Computed values

Q: What does r2SCAN give for BeCo₂O₄ [Imma]?
A: The B0 is 237 GPa.

Task: estimate the HSEsol, of the electrons alone, at long wavelengths result for GeSi2Se6 [C2/c].
Answer: birefringence 0.165 and n 2.538

Q: What does Boltzmann equation in r2SCAN, with Be's mass set to 24.3 give for MgBeSe2 [I-42d] (temperature: 300, grain: 20, mass of: Be, mass: 24.3)?
A: The average lattice thermal conductivity at 300 K for a grain size of 20 nm (BTE, r2SCAN, atomic mass of one element modified) is 4.22 W/m-K.

Task: estimate the HSE06 result for Cs₂Cd₃SnSe₆ [C2/c].
Answer: calculated band gap 1.96 eV